Computed values

Within r2SCAN+rVV10 on r2SCAN geometries, an extra Al atom in H-free amorphous silicon oxycarbide with 9% C (Fermi level at mid-gap) (remark: not checked against measurements; the glass is a bond-switching model) is found to have a most stable charge state of 1 e.